DFT results

Task: estimate the PET-OMat-S (machine-learned potential) result for Y5Te (P4/mmm).
Answer: lowest zone-center optical phonon frequency (negative if imaginary) 48.64 cm-1